First-principles data

1. gallium antimonide (GaSb), H–vacancy complex (H_i–V_Sb), in its lowest form at each charge: HSE (remark: a charge isn't stable at this strain; not checked against measurements) Ev-referenced +2/0 charge-state transition energy at -2% biaxial strain in the (001) plane, most favourable orientation -0.073 eV